Simulation summary

rock-salt TaC (space group Fm-3m), Zr substituting for Ta, 1 in 27; r2SCAN+SOC; average DOS within approximately ±0.4 eV of the Fermi level 0.299 states/eV per atom
SnCu5 (space group F-43m, no. 216), point defect Cd_Sn, 1/4 substitution; hybrid DFT (HSE06); average DOS within approximately ±0.4 eV of the Fermi level 0.302 states/eV per atom
NbSn2Te3SSe2 (space group Cm); rVV10; average DOS within approximately ±0.4 eV of the Fermi level 0.514 states/eV per atom; mixing energy relative to NbSn2S4Se2 and NbSn2Te4Se2 in the C2/m structure -19.45 meV/atom
Ir2Mo (space group I4_1/amd, no. 141); OFR2; average DOS within approximately ±0.4 eV of the Fermi level 0.727 states/eV per atom
InFe3 (space group P6_3/mmc, no. 194), point defect Fe_In[0], 24-atom simulation cell; MS1; average DOS within approximately ±0.4 eV of the Fermi level 0.632 states/eV per atom; spin polarization ratio near the Fermi energy -36.87 %; net spin magnetic moment per cell 50.46 Bohr magnetons; maximum local spin moment 2.983 Bohr magnetons
Hf3STe5 (space group P3m1, no. 156), point defect Sb_Te (site 5 of 5), 1/20 substitution; HSE06+D3(BJ); average DOS within approximately ±0.4 eV of the Fermi level 0.154 states/eV per atom
PtRh2Mg (space group P4/mmm, no. 123), point defect Ca_Mg, 1/8 substitution; mBEEF; average DOS within approximately ±0.4 eV of the Fermi level 0.747 states/eV per atom
ordered PtSe1.5Te0.5 (space group C2/m, no. 12), point defect In_Pt (next to 5 Se and 1 Te), 1/12 substitution; DFT (r2SCAN); average DOS within approximately ±0.4 eV of the Fermi level 0.194 states/eV per atom
Al7Cu2Sc3 (space group C2/m, no. 12), point defect Si_Al (6-fold site), 1/21 substitution; DFT (r2SCAN); average DOS within approximately ±0.4 eV of the Fermi level 0.364 states/eV per atom
Bi2AuY (space group P4/mmm, no. 123), point defect Y_Bi[0], 32-atom simulation cell; hybrid DFT (HSE06); average DOS within approximately ±0.4 eV of the Fermi level 0.359 states/eV per atom
ZnRhRuV (space group F-43m, no. 216), point defect Ti_V, 1/8 substitution; DFT (LDA); average DOS within approximately ±0.4 eV of the Fermi level 0.322 states/eV per atom
NiCo4 (space group I4/m, no. 87); r2SCAN+rVV10; average DOS within approximately ±0.4 eV of the Fermi level 0.883 states/eV per atom; spin polarization ratio near the Fermi energy -71.16 %; maximum local spin moment 1.934 Bohr magnetons